Au2MgCa(110) surface (space group P4/mmm, no. 123), 12.1 Å film; PBEsol; surface energy 0.8 J/m2
HfYBa2O6 (space group Fm-3m, no. 225); rVV10; density of states within about 0.4 eV of the Fermi level 0.809 states/eV per atom
Cd4MgS3Se2 (space group P1, no. 1), neutral Vac_Se (site 2 of 2), 30-atom cell; AM05; computed widest gap near the Fermi level 1.179 eV; computed gap between filled and empty levels 1.179 eV
CuCsF3(100) surface (space group P4/mbm, no. 127), 6.4 Å film; PBEsol+SOC; computed band gap 0.0 eV
ZrPt2Se4Te2 (space group Cm), sheet, 2 layers; rVV10 (remark: doubtful); work function 5.0 eV
Co2RhLa6 (space group P-31m, no. 162); r²SCAN-L; density of states within about 0.4 eV of the Fermi level 0.949 states/eV per atom
K2NaNbO4 (space group I-4), (100) surface, 11.4 Å film; BEEF-vdW; computed band gap 3.0 eV
Ir3RuSi2 (space group Pmc2_1, no. 26), Fe_Ir (next to 6 Ir, 2 Ru and 5 Si), 1 in 12; r²SCAN+rVV10; density of states within about 0.4 eV of the Fermi level 0.482 states/eV per atom; spin polarisation near the Fermi level -0.84 %; net spin moment of the cell 2.937 μB; largest spin moment on one atom 2.938 μB